{"formula": "tetragonal (P42/nmc) HfO2 with Sb on 18.8% of the cation sites and compensating vacancies on 4.69% of the O sites", "case": "stress-free, one quasi-random Hf26Sb6O61 cell", "xc": "r2SCAN+rVV10", "remark": "the tetragonal cell is distorted, and is tetragonal only on average", "effective coordination of Sb atoms": 3.8, "mean bond length around Sb [Å]": 2.084, "effective coordination of Hf atoms": 6.4, "mean bond length around Hf [Å]": 2.127, "effective coordination of O atoms": 3.1, "mean bond length around O [Å]": 2.124}
{"formula": "gas-phase electron–P(O)H collision process yielding the PH⁺ fragment ion, a neutral O atom and 2 free electrons", "xc": "ωB97M-V//ωB97X-D3(BJ)", "remark": "not checked against measurements", "thermochemical onset at 0 K [eV]": 15.90}
{"formula": "Hf0.5Zr0.5O2 on Si(001) with an interfacial SiO2 layer", "case": "O atom (bonded to 2 Si at 1.64 Å with an angle of 164°; 2.4 Å into the amorphous SiO2 from the Si/SiO2 interface at the channel's upper face) in a stack", "xc": "PBEsol ΔSCF on HSE06 geometries", "remark": "atoms' shifts narrowly missed their lab check; one small model of the interface", "ΔE_B(O 1s) relative to the average inside the amorphous SiO2 on the upper channel face [eV]": 0.08, "initial-state contribution to the O 1s core-level shift relative to the mean line position inside the amorphous SiO2 on the upper face of the channel [eV]": 0.22, "core-hole screening component of the oxygen 1s XPS shift from the mean peak position inside the amorphous SiO2 covering the channel's top face [eV]": -0.14}
{"formula": "alpha-quartz SiO2", "case": "oxygen self-interstitial (O_i), μ_tot(q = -1) = 1 μB, μ_tot(q = -2) = 0 μB, q = -2 in a metastable atomic configuration", "xc": "r2SCAN + one-dimensional multiphonon theory with HSE06 coupling", "remark": "the carrier changes its orbital on the way; the repulsion is overstated; depends on where the coupling is taken; such values missed their lab check badly, and real capture can be far faster", "electron trapping cross-section at 300 K, direct multiphonon mechanism, trap charge -1 before capture [cm²]": 3.2e-19}
{"formula": "amorphous Al2O3 with 7.2 OH/nm²", "case": "reaction O-H* + MoO2Cl2 → O-MoO2Cl* + HCl at a full inhibitor layer of butanoic acid (bound by nPrCOOH + OH* → C4H7O2* + H2O; 4.5 per nm²), at a gas pressure of 10 Pa, in a 1.11 nm² simulation cell", "xc": "transition-state theory on r2SCAN+rVV10", "remark": "not checked against measurements; from a constrained structure, not a true saddle; one patch of a glass that a learned potential made; the constraint may raise the top; the slab has a lower form; the true top may be higher; with estimated vibrations", "activation energy for reaction out of the adsorbed state from the Arrhenius equation at 400 °C [eV]": 2.17, "log10(ν / s⁻¹) of the reaction out of the adsorbed state at 400 °C": 12.4, "log k (base 10, k in s⁻¹) for the surface reaction from the adsorbed state at 400 °C": -3.9, "log10 of the reaction probability at 400 °C": -17.8}
{"formula": "wurtzite GaN", "sg": "P63mc", "case": "interstitial Ni, charge +2, spin 1, about C3v symmetry, nucleus: N with 4 Ga at 2.01 to 2.06 Å and 1 Ni at 2.08 Å, 2.08 Å from the atom with the most spin, mean of 3 alike", "xc": "r2SCAN on HSE06 geometries", "remark": "in a test radical the isotropic part was over 25% off the all-electron value", "isotropic ¹⁴N hfcc [MHz]": 10.0, "¹⁴N anisotropic hyperfine constant b (A∥ = a + 2b) [MHz]": 2.20}
{"formula": "Ru adatom on CsCl-structured RuAl(100) with Al termination", "case": "ideal surface with the energetically preferred termination", "xc": "DFT-PBEsol", "remark": "not checked against measurements; uses lower magnetic states in which it wasn't relaxed", "effective formation energy at 300 °C relative to the stoichiometric bulk crystal [eV]": 1.84}
{"formula": "Al3Zr", "sg": "I4/mmm, no. 139", "case": "substitutional titanium impurity at the aluminum site (Ti_Al), 4c sublattice of Al, Strukturbericht D0_23", "xc": "RPBE", "remark": "it's magnetic in only some functionals", "local magnetic moment of the Ti defect atom, positive when parallel to the cell's total moment [Bohr magnetons]": 0.00}
{"formula": "H solute at the CSL-matched Rh(111)‖Ti(0001) interface", "case": "A = 1.00 nm² per solute, coincidence lattice of 16:13 surface meshes, azimuthal rotation 13.9°, Ti strained by 1.6% and 1.6%", "xc": "DFT (r2SCAN)", "remark": "this method missed its lab check; an idealized interface, with no sites tried inside the Ti; the conductor would break within itself first", "Rice-Wang change in work of separation per solute atom, solute on the Ti fracture surface (negative if embrittling) [eV]": -0.42, "ΔW_sep per unit area, solute staying with the Ti slab on separation [J/m2]": -0.07}
{"formula": "amorphous InGaZnO4 of low density (4.75 g/cm³)", "case": "In atom (bonded to 6 O; 2.53 Å from the defect) at interstitial H (charge -1; as a hydroxyl; nearest metals Zn at 2.4 Å, In at 2.5 Å, Zn at 2.5 Å, Zn at 2.9 Å and Ga at 3.1 Å)", "xc": "LAK on r2SCAN geometries", "remark": "such values missed their lab check, which had only other elements; a learned potential made the glass; metals trap two of the electrons, and in HSE06 such forms are almost never as stable as charge +1", "C_Q (e²qQ/h) of ¹¹⁵In [MHz]": -113}
{"formula": "surface step NH2* + O* → NH* + OH* on the (211) face of iridium", "xc": "harmonic transition-state theory on rev-vdW-DF2", "remark": "this method missed its lab check on barriers; the barrier may be too low, as DFT didn't follow the whole path; a much lower path may exist", "log10 of the site-normalized forward rate constant in s⁻¹ at unit coverages, 200 °C": -5.1, "log10 of the site-normalized forward rate constant in s⁻¹ at unit coverages, 300 °C": -2.0, "log10 of the site-normalized forward rate constant in s⁻¹ at unit coverages, 400 °C": 0.2, "log10(k_rev/s⁻¹) at 300 °C, per site at unit coverages": 0.7}
{"formula": "gas-phase reaction SnCp2 → SnCp + Cp", "xc": "a collision-limit estimate on ωB97M-V//PBE0-D3(BJ)", "remark": "not checked against measurements", "log10 of the upper limit to the high-pressure-limit rate constant (s⁻¹) at 200 °C": -9.1, "log10 of the upper limit to the high-pressure-limit rate constant (s⁻¹) at 300 °C": -3.9, "log10 of the upper limit to the high-pressure-limit rate constant (s⁻¹) at 400 °C": -0.3}
{"formula": "gaseous GeCl4(PMe3)⁺", "case": "doublet, in loosely held pieces, cation of: tetrachloro(trimethylphosphine)germanium", "xc": "ωB97X-D3(BJ)", "ZPE correction [eV]": 3.305}
{"formula": "bare W(110)", "case": "inhibitor layer of (dimethylamino)trimethylsilane (bound by SiMe3(NMe2) → SiC5H14N* + ½ H2), 1.48 nm² cell", "xc": "optB88-vdW//r2SCAN+rVV10", "remark": "r2SCAN+rVV10 missed its lab check on layers' densities and losses", "areal density at saturation (limit: no sites left, or further molecules bound more than 1.2 eV less strongly than the first) [molecules per nm²]": 2.0}
{"formula": "the reaction Al(CH3)2Cl* → Al(CH3)2* + Cl* on Mo(110)", "xc": "rev-vdW-DF2", "remark": "it probably has a faster way to split", "length of the breaking Al-Cl bond in the transition state [Å]": 2.48, "imaginary frequency of the transition state (magnitude, rigid slab) [1/cm]": 44, "net Bader charge on the adsorbate in the activated complex [e]": -0.32, "ZPE correction to the forward barrier [eV]": -0.01}
{"formula": "reaction Rh(hfac)(CO)2* → Rh(hfac)(CO)* + CO* on Rh(211)", "case": "hfac: hexafluoroacetylacetonate", "xc": "harmonic transition-state theory on RPBE//rev-vdW-DF2", "log₁₀ of the forward rate constant k_f (s⁻¹) at 200 °C": 7.7, "log₁₀ of the forward rate constant k_f (s⁻¹) at 300 °C": 8.5, "log₁₀ of the forward rate constant k_f (s⁻¹) at 400 °C": 9.1, "log10(k_rev/s⁻¹) at 300 °C, per site at unit coverages": 2.7, "log10 of the reactive sticking coefficient at 300 °C": 0.0}
{"formula": "a 4-atom Al cluster on Cu(111)", "case": "lowest flat-lying form", "xc": "r2SCAN+rVV10", "minimum intra-cluster Al-Al bond length [Å]": 2.67, "min. distance to a surface copper atom [Å]": 2.39, "Bader charge transfer from the cluster to the support (positive when the cluster loses electrons) [e]": 2.52, "net Hirshfeld spin moment of the cluster [Bohr magnetons]": 0.0, "cluster–support adhesion energy, E_adh (gas-phase cluster fixed in the adsorbed geometry as reference, positive for binding) [eV]": 8.29}
{"formula": "amorphous In-Ga-Zn oxide (In:Ga:Zn = 3:1:1)", "case": "O atom (bonded to 2 In, 1 Ga and 1 Zn; 2.50 Å from the defect) at an O vacancy holding one H (charge -1; as H on metal; the missing O was bonded to 2 In and 2 Zn; nearest metals Zn at 2.0 Å, In at 2.3 Å, In at 2.4 Å, Ga at 2.5 Å and Zn at 2.6 Å)", "xc": "HSE06 on r2SCAN geometries", "remark": "such values missed their lab check; a learned potential made the glass; it may ionize in a larger cell; metals trap two of the electrons, and in HSE06 such forms are almost never as stable as charge +1; the sign means little, as η is near 1", "NQCC C_Q for ¹⁷O [MHz]": -3.76}
{"formula": "gas-phase dissociative ionization e⁻ + Mo(iPrCp)H2 → MoH2⁺ (rearranged) + iPrCp + 2 e⁻", "xc": "PBE0-D3(BJ)//ωB97X-D3(BJ)", "remark": "not checked against measurements", "thermochemical onset at 0 K [eV]": 10.48}
{"formula": "beta-Ga2O3", "sg": "C2/m", "case": "C on O's site next to Mg on Ga's site, in its lowest form at each charge", "xc": "DFT (r2SCAN)", "remark": "the pair may not be bound; its two charges lie on unlike sites or axes; not checked against measurements", "(-1/-2) defect level above the top of the valence band [eV]": 2.79, "dε(-1/-2)/dP, referenced to the VBM [meV/GPa]": 27, "linear pressure coefficient of E_CBM − ε(-1/-2) [meV/GPa]": 18}
{"formula": "zinc-blende InAs", "sg": "F-43m, no. 216", "case": "substitutional gold impurity at the indium site (Au_In), μ_i = μ_i(pure element) for every species", "xc": "rev-vdW-DF2 with HSE06 band edges", "remark": "not checked against measurements", "formation energy ΔE_f with the Fermi level at the center of the bandgap [eV]": 2.03, "q minimizing the formation energy E_f(q) at E_F = E_g/2 above the VBM [e]": 0.00}
{"formula": "gas-phase reaction GeH3(nPr) → GeH4 + propene", "xc": "r2SCAN-D4//ωB97M-V", "remark": "not checked against measurements", "one-step enthalpic barrier at 298 K [kJ/mol]": 309.7}
{"formula": "4H-SiC", "case": "rhodium interstitial defect (Rh_i), overall spin moment 1 μB when the defect charge is +2, 2 μB when it is +1", "xc": "hybrid DFT (HSE06)", "remark": "the spin is unsure", "(+2/+1) defect level above the top of the valence band [eV]": 1.12, "(+2/+1) defect level below the bottom of the conduction band [eV]": 2.02}
{"formula": "SiF2I* on Si-terminated PtSi(011) (setting with b < a < c)", "xc": "RPBE//rev-vdW-DF2", "remark": "the same calculation in rev-vdW-DF2 missed its lab check", "formation energy with HF(g), SiH4(g), HI(g) and H2(g) as reference species [eV]": -3.36}
{"formula": "H-loss channel giving CF3CFCF⁻ in DEA to gaseous CF3CF=CHF", "case": "parent molecule: (Z)-1,2,3,3,3-pentafluoropropene", "xc": "B2GP-PLYP-D3(BJ)//ωB97X-D3(BJ)", "remark": "not checked against measurements", "thermochemical onset at 0 K [eV]": 2.17}
{"formula": "an adlayer of OH on Co/Si-terminated CoSi2(110)", "case": "1.21 nm² cell", "xc": "rev-vdW-DF2", "work function Φ at 0.8 nm⁻² [eV]": 4.80, "average net Bader charge on each adsorbate at 0.8 nm^-2 [e]": -0.86, "work function Φ at 3.3 nm⁻² [eV]": 4.21, "average net Bader charge on each adsorbate at 3.3 nm^-2 [e]": -0.81, "work function Φ at 8.2 nm⁻² [eV]": 3.80, "average net Bader charge on each adsorbate at 8.2 nm^-2 [e]": -0.78}
{"formula": "Si-O bond-breaking step in wet etching of Hf silicate by aqueous HF plus H3O⁺ (cluster model Si(OH)3-OHf(OH)3)", "case": "3 more waters included explicitly, 1 mol dm⁻³ etchant with its components already associated, proceeds associatively", "xc": "PBE0-D3(BJ)/SMD//B3LYP-D4", "remark": "this method missed its lab check; the metal has fewer neighbors than in many solids, so may react far more easily than its film; the metal may hold too few waters; forms with a further bridge, which can be much lower, were left out", "effective activation Gibbs energy at 25 °C (maximum rise above the lowest preceding minimum, reactants included) [kJ/mol]": 62.2, "log10 k (Eyring, per bond, k in s⁻¹, 25 °C, 1 M preassociated etchant)": 1.9}
{"formula": "free-standing (001) slab of tetragonal (P42/nmc) Hf0.5Zr0.5O2 with 2 cation layers", "case": "indexed on a 3.6 × 3.6 × 5.2 Å cell, Hf and Zr in alternate planes, in-plane lattice relaxed, with areas as cut, bare, held to its symmetry", "xc": "r2SCAN+rVV10", "remark": "not checked against measurements; keeps its phase only while its symmetry is held", "mean QTAIM charge of the cations in cation plane 1 from the surface (top and bottom averaged) [e]": 2.60}
{"formula": "gaseous NbH5⁻", "case": "doublet, anion of: niobium pentahydride", "xc": "ωB97X-D3(BJ)", "Nb Hirshfeld charge [e]": 0.20, "minimum Hirshfeld atomic charge q(H) [e]": -0.26, "most positive hydrogen Hirshfeld atomic charge [e]": -0.20, "integrated spin density on the Nb atom (Hirshfeld partitioning)": 0.95, "lowest spin population on an individual hydrogen atom from Hirshfeld analysis": -0.01, "maximum Hirshfeld spin population on a single H atom": 0.02}
{"formula": "a shorted capacitor of tetragonal (P4mm) PbTiO3 (001) between SrO-ended SrRuO3(001) electrodes", "case": "17 cation planes thick, ending in TiO2, cubic perovskite SrRuO3 strained to fit the film, abrupt single-domain model, with Hf in place of all the outermost cations at its top interface, polarized toward the top interface, at the interface that the polarization points away from", "xc": "r2SCAN+rVV10", "remark": "not checked against measurements", "surface density of contacts between the film's Ti and the electrode's O [per nm²]": 6.6, "closest Ti(film)···O(electrode) contact [Å]": 2.19, "interatomic distance averaged over Ti(film)···O(electrode) contacts [Å]": 2.19, "surface density of contacts between the film's O and the electrode's Sr [per nm²]": 26.6, "closest O(film)···Sr(electrode) contact [Å]": 2.59, "interatomic distance averaged over O(film)···Sr(electrode) contacts [Å]": 2.59}
{"formula": "Al", "sg": "Fm-3m, no. 225", "case": "pair of off-center substitutional F atoms on Al sites, 108-site supercell, 2.27 Å apart, on lattice sites 3.99 Å apart, sharing 2 host neighbours, each F beside 3 Al", "xc": "PBEsol on rescaled r2SCAN geometries", "remark": "the same calculation in r2SCAN missed its lab check on indium's pairs in Cu and Ag; takes r2SCAN's k-mesh correction, which is too large for this functional; may include binding to the vacancy beside F; the interaction reaches far, so further shells and periodic images may matter", "binding energy (positive for attraction) [eV]": 0.399}
{"formula": "wurtzite AlN with Mg on 16.7% of the cation sites and Ta on 8.33% of the cation sites", "case": "(0001) film at +3% biaxial strain, one quasi-random Al36Mg8Ta4N48 cell, lowest unconstrained path found for polarization reversal in 48 formula units", "xc": "DFT (r2SCAN)", "remark": "not checked against measurements", "ΔE_sw (switching barrier) [meV per formula unit]": 65.6}